Computed values

Q: What does DFT (r2SCAN) give for NiP2 (nickel diphosphide) (C2/c, No. 15)?
A: The shear modulus is 81 GPa and the E-modulus is 201 GPa.

Task: estimate the r²SCAN+rVV10 result for magnesium hafnium titanium nitride (Mg2HfTiN4) (C2, No. 5).
Answer: shear modulus 151 GPa and E-modulus 358 GPa

Task: estimate the DFT (r2SCAN) result for 27H-SiC (P3m1).
Answer: shear modulus 200 GPa and E-modulus 462 GPa
Measurements on SiC (phase not stated) find a shear modulus of 168 GPa (298 K) and a Young's modulus of 450 GPa (approximate).

Q: What does DFT (r2SCAN) give for NaPdSn intermetallic (Pnma, No. 62)?
A: The shear modulus is 18 GPa and the E-modulus is 50 GPa.